{"formula": "AgIr3Y4", "sg": "P4/mmm", "xc": "DFT-r2SCAN", "distance between the nearest yttrium and iridium atoms [angstrom]": 2.96, "distance between the nearest yttrium and silver atoms [angstrom]": 3.03}
{"formula": "Sr3RhGe3", "sg": "Cmcm", "xc": "DFT-r2SCAN", "reflection dip wavelength λ_dip [nm]": 410, "reflectivity at the dip wavelength [%]": 38}
{"formula": "K2Fr3H5", "sg": "C2/m", "xc": "r²SCAN+rVV10", "energy spacing of the two uppermost valence bands [eV]": 0.51}
{"formula": "zinc blende ZnSe", "sg": "F-43m", "xc": "r²SCAN shifted to the HSE06 gap", "direct absorption coefficient at 589 nm [per μm]": 0.00, "ideal PCE at 0.5 μm absorber thickness (direct transitions only) [%]": 13.1}
{"formula": "NaK2OCl", "sg": "Amm2", "xc": "r²SCAN+rVV10 shifted to the HSE06 gap", "calculated absorption edge offset above Eg [eV]": 0.04, "direct absorption onset at α = 10 μm⁻¹ [eV]": 5.44, "direct absorption coefficient at 589 nm [per μm]": 0.00, "ideal PCE at 0.5 μm absorber thickness (direct transitions only) [%]": 7.1}
{"formula": "Li2TlCO7P", "sg": "P2_1/m", "xc": "DFT-r2SCAN", "mean atomic volume [Å3/atom]": 12}
{"formula": "LiNa3TeO5", "sg": "P-1", "xc": "DFT-r2SCAN", "distance between the nearest tellurium and oxygen atoms [angstrom]": 1.87, "distance between the nearest lithium and oxygen atoms [angstrom]": 2.01, "distance between the nearest sodium and oxygen atoms [angstrom]": 2.25}
{"formula": "PtNp", "sg": "Cmcm", "xc": "DFT-r2SCAN", "neptunium 6d occupation number per atom": 2.3, "EF-referenced center of mass of the occupied Np 6d partial DOS [eV]": -2.95, "neptunium 5f occupation number per atom": 4.1, "EF-referenced center of mass of the occupied Np 5f partial DOS [eV]": -0.85, "platinum 5d occupation number per atom": 8.8, "EF-referenced center of mass of the occupied Pt 5d partial DOS [eV]": -3.68}
{"formula": "Ba2AgZn3Al4", "sg": "P-4m2", "xc": "DFT-r2SCAN", "C11 [GPa]": 102, "C12 [GPa]": 15.1, "C13 [GPa]": 42.0, "C33 [GPa]": 73.5, "C44 [GPa]": 33.6, "C66 [GPa]": 23.3}
{"formula": "CaIr2Ga2", "sg": "I4/mmm", "xc": "DFT-r2SCAN", "mean atoms-in-molecules (AIM) charge on Ca [e]": 1.47, "mean atoms-in-molecules (AIM) charge on Ir [e]": -1.01, "mean atoms-in-molecules (AIM) charge on Ga [e]": 0.27}
{"formula": "Nb4LaNaO12", "sg": "I4/mmm", "xc": "DFT-r2SCAN", "mean atomic volume [Å3/atom]": 14}
{"formula": "Ti5B2Sb", "sg": "I4/mcm", "xc": "DFT-r2SCAN", "shear modulus G [GPa]": 73.7, "elastic modulus [GPa]": 188, "negative ratio of transverse to axial strain": 0.28, "density [g cm⁻³]": 5.44, "modulus of hydrostatic compression [GPa]": 139, "universal anisotropy factor AU": 0.24}
{"formula": "NpCdLi2F8", "sg": "I-4", "xc": "DFT-r2SCAN", "mean atomic volume [Å3/atom]": 12}
{"formula": "Rb2TeBr2Cl4", "sg": "I4/m", "xc": "r²SCAN+rVV10", "C16 [GPa]": -0.5}
{"formula": "AuZn", "sg": "I41/amd", "xc": "DFT-r2SCAN", "Vzz(Zn) [×10²¹ V/m²]": 1.85, "EFG asymmetry parameter η at the Zn site": 0.00, "Zn quadrupolar coupling constant CQ (absolute value) [MHz]": 5.46, "max. NQR freq. (Zn) [MHz]": 1.64}
{"formula": "GaY5S9", "sg": "P-1", "xc": "r²SCAN+rVV10", "bulk modulus B0 [GPa]": 52}
{"formula": "NbV2B4", "sg": "Immm", "xc": "DFT-r2SCAN", "R at λ = 450 nm [%]": 49, "R at λ = 550 nm [%]": 52, "R at λ = 633 nm [%]": 55, "R at λ = 650 nm [%]": 56}
{"formula": "Zn10Cu2Mg", "sg": "Fmmm", "xc": "DFT-r2SCAN", "R at λ = 450 nm [%]": 75, "R at λ = 550 nm [%]": 76, "R at λ = 633 nm [%]": 77, "R at λ = 650 nm [%]": 78}
{"formula": "Bi2CeK3S6", "sg": "C2/m", "xc": "r²SCAN+rVV10", "distance between the nearest bismuth and sulfur atoms [angstrom]": 2.85, "distance between the nearest cerium and sulfur atoms [angstrom]": 2.87, "distance between the nearest potassium and sulfur atoms [angstrom]": 3.16}
{"formula": "MnAgRbCl4", "sg": "P2_1/m", "xc": "r²SCAN+U+rVV10", "effective mass of electrons [mₑ]": 0.47}
{"formula": "La2Cu3Al", "sg": "P63/mmc", "xc": "DFT-r2SCAN", "orbital-resolved DOS at EF for La 5d (eV⁻¹ per La atom)": 0.61, "orbital-resolved DOS at EF for La 4f (eV⁻¹ per La atom)": 0.094, "orbital-resolved DOS at EF for Cu 3d (eV⁻¹ per Cu atom)": 0.077, "orbital-resolved DOS at EF for Al 3p (eV⁻¹ per Al atom)": 0.28}
{"formula": "InLaBaO4", "sg": "P2_1/c", "xc": "r²SCAN+SOC", "spin splitting ΔEVB [meV]": 0.00, "coefficient α of the SOC-induced valence-band spin splitting [eV Å]": 0.00, "conduction band spin-splitting energy [meV]": 0.00, "conduction-band spin-splitting coefficient α [eV Å]": 0.00}
{"formula": "ZnAs", "sg": "Cm", "xc": "DFT-r2SCAN", "CIELAB lightness": 72, "a*": -3, "CIELAB b*": 0.00, "CIELAB chroma C*": 3}
{"formula": "ScPSe", "sg": "P4/nmm", "xc": "DFT-r2SCAN", "plasma frequency ωp [eV]": 4.53, "rms band velocity at the Fermi level [×10⁵ m/s]": 6.35, "product of electrical resistivity ρ and carrier mean free path λ [×10⁻¹⁶ Ω m²]": 21.6, "minimum unscreened plasma frequency [eV]": 1.24, "highest plasma frequency ωp in any direction [eV]": 5.48, "best-axis ρλ [×10⁻¹⁶ Ω m²]": 15.5}